DFT results

1. hydrolytic Si–O scission aided by HF(aq) in the Si(OSiH3)2(CH3)-OSiH3 cluster representing a low-k SiCOH dielectric, reactants plus 3 explicit H2O, etchant conc. 1 M, direct non-adduct route: PBE0-D3(BJ)/SMD//B3LYP-D4 (remark: this method missed its lab check) Gibbs energy of the reactant complex relative to the separated reactants (25 °C) 30.8 kJ/mol, Gibbs energy of the transition state relative to the separated reactants (Si-O forms, Si-O breaks and 5 H transfers, 25 °C) 103.3 kJ/mol, Gibbs energy of the product complex relative to the separated reactants (25 °C) 34.4 kJ/mol
2. aqueous-phase Si–O bond cleavage by H2O in a Si(CH3)2(OH)-OSiH3 cluster model of low-k organosilicate glass, in neat water with 3 additional explicit waters, associative route: LC-ωPBE-D3(BJ)/SMD//B3LYP-D4 (remark: this method missed its lab check) Gibbs energy of the reactant complex relative to the separated reactants (25 °C) 16.9 kJ/mol, Gibbs energy of the intermediate relative to the separated reactants (adduct, 25 °C) 130.0 kJ/mol, Gibbs energy of the product complex relative to the separated reactants (25 °C) 29.4 kJ/mol
3. water attack facilitated by HF(aq) on the SiN_x model cluster Si(OH)3-NH2 with rupture of the Si–N bond, associative attack at 1 molar etchant, with 3 more water molecules included explicitly: PBE0-D3(BJ)/SMD//B3LYP-D4 (remark: this method missed its lab check) Gibbs energy of the reactant complex relative to the separated reactants (25 °C) -6.6 kJ/mol, Gibbs energy of the first transition state relative to the separated reactants (Si-O forms, 25 °C) 14.7 kJ/mol, Gibbs energy of the intermediate relative to the separated reactants (adduct, 25 °C) -3.2 kJ/mol, Gibbs energy of the second transition state relative to the separated reactants (Si-N breaks and H transfer, 25 °C) 11.1 kJ/mol, Gibbs energy of the product complex relative to the separated reactants (25 °C) -64.1 kJ/mol
4. aqueous cleavage of the B-N bond of B(NH2)(OH)-NHB(NH2)2 (a cluster model of boron nitride) by OH⁻, associative attack at 1 molar etchant, with 3 more water molecules included explicitly: DLPNO-CCSD(T)/CBS//B3LYP-D4 plus ωB97M-V/SMD solvation (remark: this method missed its lab check) Gibbs energy of the reactant complex relative to the separated reactants (25 °C) 23.0 kJ/mol, Gibbs energy of the first transition state relative to the separated reactants (B-O forms, 25 °C) 86.9 kJ/mol, Gibbs energy of the first intermediate relative to the separated reactants (adduct, 25 °C) 42.4 kJ/mol, Gibbs energy of the second transition state relative to the separated reactants (H transfer, 25 °C) 66.1 kJ/mol, Gibbs energy of the second intermediate relative to the separated reactants (adduct, 25 °C) 54.8 kJ/mol, Gibbs energy of the third transition state relative to the separated reactants (B-N breaks, 25 °C) 59.7 kJ/mol